First-principles data

At the a mean-field microkinetic model on RPBE//rev-vdW-DF2 (worse than guessing on published processes) level, Ru thermal ALD process RuCp2/H₂O on Ru(101̄5) (doses: 10 Pa for 2 s then 100 Pa for 10 s, with 5 s purges) (remark: this model missed its lab check; every site acts as a step edge in the model; the precursor already loosens a ligand as it lands; the model has no sink for the precursor's carbon, so any that stays limits growth) shows a lowest temperature of the ALD window (scanned from 50 to 400 °C) of 325 °C.

According to a mean-field microkinetic model on r2SCAN+rVV10//rev-vdW-DF2 (worse than guessing on published processes), the Rh(η4-C4H6)Cp/purge/CH₃CH₂I/purge/H₂/purge sequence for thermal ALD of Rh on Rh(111) (doses: 10 Pa for 2 s then 100 Pa for 10 s then 100 Pa for 10 s, with 5 s purges) (remark: this model missed its lab check; the precursor already loosens a ligand as it lands; the model has no sink for the precursor's carbon, so any that stays limits growth; the slab's lower magnetic state isn't used; the window has gaps) has a lowest temperature of the ALD window (scanned from 50 to 400 °C) of 50 °C.